| Compound | Symmetry | Method | Remark | Result |
|---|---|---|---|---|
| C12H33F12N6NaO12Si2 | P-1 | r2SCAN+rVV10 | - | C24 -6.0 GPa; C25 0.4 GPa; C26 5.8 GPa; C34 3.4 GPa; C35 0.5 GPa; C36 3.1 GPa |
| C4H14F6N2O6P2U2 | No. 14 | r2SCAN+rVV10 | - | C46 -8.3 GPa |
| Fe3Cr2Sb(PO4)6 | No. 1 | r2SCAN+U | - | C24 11.5 GPa; C25 -0.9 GPa; C26 22.9 GPa; C34 11.0 GPa; C35 -17.6 GPa; C36 7.2 GPa |
| La2YSe3 | No. 164 | r2SCAN+rVV10 | - | C11 124 GPa; C12 41.2 GPa; C13 70.2 GPa; C33 101 GPa; C44 64.5 GPa; C14 33.0 GPa |
| Ti2CoPt2CuAl2 | No. 115 | DFT-r2SCAN | - | C11 311 GPa; C12 80.0 GPa; C13 162 GPa; C33 224 GPa; C44 111 GPa; C66 26.8 GPa |
| Bi5CoFe4O15 | No. 1 | r2SCAN+U | - | C24 -23.6 GPa; C25 -13.2 GPa; C26 -19.2 GPa; C34 -7.3 GPa; C35 0.8 GPa; C36 7.8 GPa |
| HfRhGe | No. 62 | DFT-r2SCAN | - | C11 284 GPa; C12 131 GPa; C13 118 GPa; C22 276 GPa; C23 164 GPa; C33 313 GPa |
| La2RhSi2 | C2/m | DFT-r2SCAN | - | C44 51.9 GPa; C55 38.5 GPa; C66 47.6 GPa; C15 8.5 GPa; C25 -3.5 GPa; C35 -2.6 GPa |
| Mg3ZrPd4 | No. 123 | DFT-r2SCAN | elastically unstable | C11 92.9 GPa; C12 116 GPa; C13 100 GPa; C33 146 GPa; C44 58.6 GPa; C66 55.4 GPa |
| ZrAuZn3 | No. 11 | DFT-r2SCAN | - | C11 193 GPa; C12 88.8 GPa; C13 95.1 GPa; C22 199 GPa; C23 110 GPa; C33 141 GPa |
| MgAl2B28 | No. 8 | DFT-r2SCAN | - | C44 141 GPa; C55 198 GPa; C66 137 GPa; C15 -53.8 GPa; C25 -3.9 GPa; C35 10.0 GPa |
| Ni2Pd4P3 | No. 38 | DFT-r2SCAN | - | C11 194 GPa; C12 154 GPa; C13 118 GPa; C22 250 GPa; C23 153 GPa; C33 185 GPa |
| KScHBP2O9 | No. 2 | DFT-r2SCAN | - | C24 -12.5 GPa; C25 7.3 GPa; C26 -7.6 GPa; C34 -20.4 GPa; C35 6.8 GPa; C36 -10.1 GPa |
| K4Ti3S14 | No. 15 | DFT-r2SCAN | - | C46 -0.6 GPa |
| Sr3PdCu | P21/m | DFT-r2SCAN | - | C11 52.7 GPa; C12 13.5 GPa; C13 10.1 GPa; C22 46.2 GPa; C23 18.2 GPa; C33 34.9 GPa |
| Ti2O(PO4)2 | No. 12 | DFT-r2SCAN | - | C44 43.3 GPa; C55 62.4 GPa; C66 54.8 GPa; C15 9.5 GPa; C25 -7.2 GPa; C35 21.2 GPa |
| Sr2Y4Sb3N2 | No. 139 | r2SCAN+rVV10 | - | C11 146 GPa; C12 58.4 GPa; C13 28.6 GPa; C33 111 GPa; C44 32.2 GPa; C66 70.7 GPa |
| TiV2Al3 | No. 65 | DFT-r2SCAN | - | C44 133 GPa; C55 123 GPa; C66 104 GPa |
| Ag2Ga2Te3S | C2 | r2SCAN+rVV10 | - | C46 -1.0 GPa |
| FePt6Cu | No. 123 | DFT-r2SCAN | - | C11 332 GPa; C12 200 GPa; C13 207 GPa; C33 327 GPa; C44 108 GPa; C66 98.5 GPa |
| strontium indium oxide | No. 227 | DFT-r2SCAN | - | C11 147 GPa; C12 120 GPa; C44 53.6 GPa |
| Sr3Pt4In2 | No. 12 | DFT-r2SCAN | - | C11 91.3 GPa; C12 49.9 GPa; C13 47.7 GPa; C22 135 GPa; C23 74.2 GPa; C33 113 GPa |
| MnV3(PO4)4 | Pm | r2SCAN+U | - | C44 57.8 GPa; C55 42.3 GPa; C66 33.0 GPa; C15 -3.2 GPa; C25 -2.6 GPa; C35 4.3 GPa |
| GaS2 | No. 2 | r2SCAN+rVV10 | - | C44 18.2 GPa; C55 14.2 GPa; C66 9.5 GPa; C14 1.3 GPa; C15 1.0 GPa; C16 0.4 GPa |
| Sr3Au2Zn4 | No. 12 | DFT-r2SCAN | - | C11 61.6 GPa; C12 43.1 GPa; C13 30.3 GPa; C22 80.3 GPa; C23 43.1 GPa; C33 66.3 GPa |
| spiroffite (Mn2Te3O8) | - | r2SCAN+U | - | C11 76.3 GPa; C12 26.0 GPa; C13 26.8 GPa; C22 89.1 GPa; C23 19.0 GPa; C33 82.5 GPa |
| Hf5ZrC6 | C2/m | DFT-r2SCAN | - | C46 8.4 GPa |
| WRh3Zn2 | No. 123 | DFT-r2SCAN | - | C11 382 GPa; C12 131 GPa; C13 191 GPa; C33 265 GPa; C44 142 GPa; C66 96.9 GPa |
| Sr4MgNb3O12 | No. 229 | DFT-r2SCAN | - | C11 310 GPa; C12 90.2 GPa; C44 83.2 GPa |
| ZnGa7Al4 | No. 2 | DFT-r2SCAN | - | C45 0.6 GPa; C46 0.7 GPa; C56 0.1 GPa |
| YSc2Se4 | P2/m | DFT-r2SCAN | - | C44 47.2 GPa; C55 51.0 GPa; C66 41.6 GPa; C15 -20.7 GPa; C25 14.1 GPa; C35 -7.2 GPa |
| Nd2SiO4Se | No. 57 | DFT-r2SCAN | - | C11 210 GPa; C12 77.6 GPa; C13 55.1 GPa; C22 196 GPa; C23 65.2 GPa; C33 200 GPa |